First-principles data

Si$_{2}$GeO$_{6}$ (#5), +3% biaxial strain in (001), no Poisson relaxation / DFT-PBE / energy relative to the unstrained cell 5.749 meV/atom / mean in-plane stress, positive in tension 2.264 GPa
SnSiGe2 (Fmm2), +3% biaxial strain in the (001) plane / GFN1-xTB (tight binding) / energy relative to the unstrained cell 9.103 meV/atom / mean in-plane stress, positive in tension 1.510 GPa
hcp Ag (P63/mmc), -3% biaxial strain in the (0001) plane / revPBE+D3(BJ) (remark: doubtful) / energy relative to the unstrained cell 23.61 meV/atom
wurtzite InN, uniaxially strained by +1.5% along [1$\bar{1}$00], zero transverse strain / DFT-PBEsol / energy relative to the unstrained cell 2.018 meV/atom / uniaxial stress, positive in tension 3.180 GPa
SnGe$_{6}$Pb (#6), (100)-plane biaxial strain: -1% / DFT-PBE / energy relative to the unstrained cell 2.158 meV/atom / mean in-plane stress, positive in tension -1.105 GPa
Na$_{2}$ZnHfO$_{4}$ (#12), under +1.2% shear between [010] and [100] / DFT-PBEsol / energy relative to the unstrained cell 0.239 meV/atom / shear stress 0.535 GPa
CdZn$_{2}$HgSe$_{2}$Te$_{2}$ (#35), under +2.25% shear between [010] and [100] / MACE-MPA-0 (machine-learned potential) / energy relative to the unstrained cell 0.453 meV/atom / shear stress 0.215 GPa
wurtzite ZnS, (10$\bar{1}$0)-plane biaxial strain: +0.75% / PET-MAD-S 1.6 (machine-learned potential) / energy relative to the unstrained cell 0.995 meV/atom / mean in-plane stress, positive in tension 1.037 GPa
TaNbO$_{5}$ (#8), under +4.5% shear between [100] and [010] / SevenNet-0 (machine-learned potential) / energy relative to the unstrained cell 1.954 meV/atom / shear stress 0.986 GPa
delta-WN, uniaxially strained by +3.6% along [1$\bar{1}$00], zero transverse strain / PET-MAD-S 1.6 (machine-learned potential) / energy relative to the unstrained cell 20.28 meV/atom / uniaxial stress, positive in tension 16.86 GPa
β-Y2Si2O7 (C2/m), +1.5% biaxial strain in the (001) plane / DFT-PBEsol / energy relative to the unstrained cell 3.586 meV/atom / mean in-plane stress, positive in tension 2.986 GPa
MgHgZnTe$_{3}$ (#156), (0001)-plane biaxial strain: -1.5% / DFT (LDA) / energy relative to the unstrained cell 3.703 meV/atom / mean in-plane stress, positive in tension -1.239 GPa
HfTaAl3C4 (P-6m2), -1.6% uniaxial strain along [1-100] / SevenNet-l3i5 (machine-learned potential) / energy relative to the unstrained cell 2.449 meV/atom / uniaxial stress, positive in tension -4.251 GPa
chalcopyrite CuInSe2 (I-42d), -3% uniaxial strain along [001], other dimensions held / DFT-PBEsol / energy relative to the unstrained cell 5.918 meV/atom / uniaxial stress, positive in tension -2.547 GPa
ordered Mg$_{0.125}$Zn$_{0.875}$O (#156), (0001)-plane biaxial strain: -2% / PET-OMAD-S (machine-learned potential) / energy relative to the unstrained cell 6.378 meV/atom / mean in-plane stress, positive in tension -4.318 GPa
B20 RuGe (P213), +1% biaxial strain in the (111) plane / SevenNet-0 (machine-learned potential) / energy relative to the unstrained cell 1.501 meV/atom / mean in-plane stress, positive in tension 1.721 GPa
AlTaO$_{4}$ (#12), (001)-plane biaxial strain: -1.5% / PET-MAD-S 1.6+D3(BJ) (machine-learned potential) / energy relative to the unstrained cell 6.943 meV/atom / mean in-plane stress, positive in tension -6.511 GPa
Ca$_{2}$SnSb (#38), (010)-plane biaxial strain: +1.6% / DFT-PBEsol (remark: doubtful) / energy relative to the unstrained cell 3.319 meV/atom
TlLuS$_{2}$ (#166), ε_[0001] = -1%, uniaxial / MACE-MPA-0 (machine-learned potential) / energy relative to the unstrained cell 0.582 meV/atom / uniaxial stress, positive in tension -0.737 GPa
MgCdSSe (Pmm2), -1% uniaxial strain along [010] / CHGNet 0.3.0 (machine-learned potential) / energy relative to the unstrained cell 0.226 meV/atom / uniaxial stress, positive in tension -0.286 GPa
wurtzite AlN, (0001)-plane biaxial strain: -0.75% / r²SCAN+D3(BJ) / energy relative to the unstrained cell 1.852 meV/atom / mean in-plane stress, positive in tension -3.860 GPa
Mg7La (P4/mmm), +1% biaxial strain in the (001) plane / SevenNet-l3i5 (machine-learned potential) / energy relative to the unstrained cell 0.224 meV/atom / mean in-plane stress, positive in tension 0.138 GPa
ordered HgSe$_{0.25}$Te$_{0.75}$ (#215), ε_[111] = -1.2%, uniaxial / DFT-PBE / energy relative to the unstrained cell 0.652 meV/atom / uniaxial stress, positive in tension -0.511 GPa
NbWMoSi$_{6}$ (#42), (001)-plane biaxial strain: +2.4% / DFT-r2SCAN (remark: doubtful) / energy relative to the unstrained cell 24.97 meV/atom